Computed values

amorphous SiO2 with 4.1 Si-CH3 per nm², reaction RuCp2 → Ru(C5H5)* + C5H5* (opening one of the surface's Si-O bonds; RuCp2 = bis(cyclopentadienyl)ruthenium), 1.45 nm² cell by optB88-vdW//r2SCAN+rVV10 (remark: r2SCAN+rVV10 missed its lab check on barriers; may include the release of crowding strain; one patch of a glass that a learned potential made; the saddle may be that of another motion; the slab may have a lower form) -> activation barrier (from the adsorbed state) 4.32 eV, transition-state energy (relative to the separated reactants) 3.64 eV
amorphous HfO2 surface with an OH density of 6.7 nm⁻², reaction Hf(NEtMe)4 → Hf(NEtMe)3* + NEtMe* (Hf(NEtMe)4 = tetrakis(ethylmethylamido)hafnium), 10 Pa gas pressure, 1.19 nm² cell by transition-state theory on ωB97M-V//r2SCAN+rVV10 (remark: r2SCAN+rVV10 missed its lab check on sticking probabilities; crowded by its periodic images; includes a rearrangement of the surface; one patch of a glass that a learned potential made; with estimated vibrations) -> log10 of the rate constant of the reaction from the adsorbed state in s⁻¹ (250 °C) 0.3
TiN(100) (clean surface), reaction Ru(EtCp)2 → C14H17Ru* + H* (by C-H scission, on the surface's metal atoms; Ru(EtCp)2 = bis(ethylcyclopentadienyl)ruthenium) at a full inhibitor layer of diethyl disulfide (bound by Et2S2 → 2 C2H5S*; 2.8 per nm²), 10 Pa gas pressure, 1.78 nm² cell by transition-state theory on optB88-vdW//r2SCAN+rVV10 (remark: not checked against measurements; from a constrained structure, not a true saddle; its electronic state is in doubt; the final products' energy is unknown; with estimated vibrations) -> log10 of the net rate per site in s⁻¹, ignoring competing reactions (150 °C) -24.7, log10 of the net rate per site in s⁻¹, ignoring competing reactions (250 °C) -20.2, log10 of the net rate per site in s⁻¹, ignoring competing reactions (350 °C) -17.1
W(110) with a (2×1) array of threefold-coordinated O adatoms at a coverage of 0.5 ML, reaction MoCl5 → MoCl4* + Cl* at a full inhibitor layer of butanethiol (bound by BuSH → C4H9S* + ½ H2; 5.3 per nm²), less one molecule per cell,, 10 Pa gas pressure, 1.70 nm² cell by transition-state theory on rev-vdW-DF2//r2SCAN+rVV10 (remark: not checked against measurements; an unconfirmed saddle; each molecule is taken to wait as the bound ion; the adsorbed precursor is ionized, so this holds only at about one per cell; the reference layer relaxed to a lower form; with estimated vibrations) -> log10 of the rate constant of the reaction from the adsorbed state in s⁻¹ (400 °C) 5.9
amorphous Al2O3 surface with an OH density of 7.2 nm⁻², bis(acetylacetonato)dioxomolybdenum adsorbed on a full inhibitor layer of (dimethylamino)trimethylsilane (bound by SiMe3(NMe2) + H* → SiC3H9* + C2H7N; 2.7 per nm²), 10 Pa gas pressure, 1.11 nm² cell by transition-state theory on ωB97M-V//r2SCAN+rVV10 (remark: not checked against measurements; one patch of a glass that a learned potential made; the slab has a lower form; with estimated vibrations) -> log10 of the equilibrium fractional coverage by the intact molecule, ignoring reactions (250 °C) -6.0
0.25 ML O(hcp)/Ru(0001) in the (2×2) phase, reaction MoO2Cl2 → MoO2Cl* + Cl* at a full inhibitor layer of (dimethylamino)trimethylsilane (bound by SiMe3(NMe2) → SiC3H9* + C2H6N*; 1.1 per nm²), 10 Pa gas pressure, 1.76 nm² cell by transition-state theory on r2SCAN+rVV10 (remark: not checked against measurements; an upper limit; with estimated vibrations) -> log10 of the net rate per site in s⁻¹, ignoring competing reactions (250 °C) 4.2, log10 of the net rate per site in s⁻¹, ignoring competing reactions (400 °C) 4.2, log10 of the net rate per site in s⁻¹, ignoring competing reactions (550 °C) 3.8
bare (110) face of molybdenum, (tert-butylimido)tris(dimethylamido)tantalum adsorbed on a full inhibitor layer of butanethiol (bound by BuSH → C4H9S* + ½ H2; 5.9 per nm²), 10 Pa gas pressure, 1.54 nm² cell by transition-state theory on r2SCAN+rVV10 (remark: not checked against measurements; with estimated vibrations) -> log10 of the equilibrium fractional coverage by the intact molecule, ignoring reactions (250 °C) -10.5
Si(100)-(2×1):NH2,H (one pair per dimer, NH2 confined to one side of the dimer row), reaction Si-H* + RuCp2 → Si-Ru(C5H5)* + CpH (RuCp2 = bis(cyclopentadienyl)ruthenium), 10 Pa gas pressure, 1.18 nm² cell by transition-state theory on r2SCAN+rVV10 (remark: this method missed its lab check on sticking probabilities) -> log10 of the prefactor of the reaction from the adsorbed state in s⁻¹ (250 °C) 13.6, log10 of the rate constant of the reaction from the adsorbed state in s⁻¹ (250 °C) -8.0
amorphous MoO3 with 4.1 OH per nm² (a model of molybdenum's native oxide), carrying the product of Mo(MeCp)(CO)2(NO) → Mo(MeCp)(CO)(NO)* + CO, reaction Mo(MeCp)(CO)(NO)* + H2 → MoH(MeCp)(CO)(NO)* + H* (with that H on an atom that held the fragment, with further changes of bonds), 10 Pa gas pressure, 1.46 nm² cell by transition-state theory on rev-vdW-DF2//r2SCAN+rVV10 (remark: not checked against measurements; a spin crossing wasn't calculated; one patch of a glass that a learned potential made; the precursor's own reaction is doubtful) -> Arrhenius activation energy of the reaction from the adsorbed state (250 °C) 1.00 eV, log10 of the rate constant of the reaction from the adsorbed state in s⁻¹ (250 °C) 1.4, log10 of the forward rate per site in s⁻¹, ignoring the reverse reaction (250 °C) -6.7
amorphous Si2N2O with 1.7 NH2, 3.4 OH and 3.4 NH per nm², reaction O-H* + Hf(MeCp)2Me(OMe) → O-Hf(MeCp)2Me* + MeOH (Hf(MeCp)2Me(OMe) = methoxo(methyl)bis(methylcyclopentadienyl)hafnium), 1.18 nm² cell, gas at 10 Pa by transition-state theory on HSE06-D3(BJ)//r2SCAN+rVV10 (remark: r2SCAN+rVV10 missed its lab check on sticking probabilities; its edge-sharing tetrahedra may be unusually reactive; one patch of a glass that a learned potential made; the slab has a lower form) -> log10 of the net rate per site in s⁻¹, ignoring competing reactions (150 °C) 3.1, log10 of the net rate per site in s⁻¹, ignoring competing reactions (250 °C) 1.9, log10 of the net rate per site in s⁻¹, ignoring competing reactions (350 °C) 1.0, log10 of the net rate per site in s⁻¹, ignoring competing reactions (450 °C) 0.3
bare (111) face of copper, reaction [C8H17S]* + RuO4 → [C8H17S]ORuO3* at a full inhibitor layer of 1-octanethiol (bound by OctSH → C8H17S* + ½ H2; 6.1 per nm²), 1.48 nm² supercell by rev-vdW-DF2//r2SCAN+rVV10 (remark: not checked against measurements; from a constrained structure, not a true saddle; the top may be a constrained point on the way into the layer) -> transition-state energy (relative to the separated reactants) 1.81 eV
OH-covered wurtzite CoO(0001) (5.7 bridging OH/nm²) as a model for the native oxide on Co, (1-ethyl-1,4-cyclohexadiene)(ethylbenzene)ruthenium adsorbed, 1.40 nm² supercell by transition-state theory on HSE06-D3(BJ)//r2SCAN+rVV10 (remark: not checked against measurements; crowded by its periodic images) -> Arrhenius activation energy of molecular desorption (250 °C) 0.93 eV, log10 of the rate constant of molecular desorption in s⁻¹ (150 °C) 7.3, log10 of the rate constant of molecular desorption in s⁻¹ (250 °C) 9.5, log10 of the rate constant of molecular desorption in s⁻¹ (350 °C) 10.9, log10 of the rate constant of molecular desorption in s⁻¹ (450 °C) 11.9
wurtzite-phase ZnO(0001) hydroxylated to a coverage of 5.6 bridge-bonded OH per nm², reaction O-[C3H9Si]* + Ru(EtCp)2 → O-Ru(EtCp)* + [C3H9Si]EtCp (Ru(EtCp)2 = bis(ethylcyclopentadienyl)ruthenium) at a full inhibitor layer of (dimethylamino)trimethylsilane (bound by SiMe3(NMe2) + H* → SiC3H9* + C2H7N; 2.8 per nm²), 10 Pa gas pressure, 1.44 nm² cell by transition-state theory on HSE06-D3(BJ)//r2SCAN+rVV10 (remark: not checked against measurements; from a constrained structure, not a true saddle; the polar slab has an unscreened field; with estimated vibrations) -> log10 of the rate constant of the reaction from the adsorbed state in s⁻¹ (250 °C) -47.4
bare C54-TiSi2(001) slab, reaction C2H5O* + H2 → EtOH + H* at a full inhibitor layer of ethanol (bound by EtOH → C2H5O* + H*; 5.1 per nm²), 10 Pa gas pressure, 1.57 nm² cell by transition-state theory on r2SCAN+rVV10 (remark: this method missed its lab check on layers' densities and losses; the reference surface relaxed to a lower form; the slab has a lower form; the surface rearranged as it relaxed) -> Arrhenius activation energy of the reaction from the adsorbed state (250 °C) 0.81 eV, log10 of the prefactor of the reaction from the adsorbed state in s⁻¹ (250 °C) 8.5, log10 of the rate constant of the reaction from the adsorbed state in s⁻¹ (250 °C) 0.7, log10 of the reaction probability per collision (250 °C) -13.5
bare W-terminated WC(0001), HfCl4 adsorbed on a full inhibitor layer of (dimethylamino)trimethylsilane (bound by SiMe3(NMe2) → SiC4H12N* + CH3*; 1.1 per nm²), 10 Pa gas pressure, 0.88 nm² cell by transition-state theory on optB88-vdW//r2SCAN+rVV10 (remark: not checked against measurements; with estimated vibrations) -> log10 of the equilibrium fractional coverage by the intact molecule, ignoring reactions (250 °C) 0.0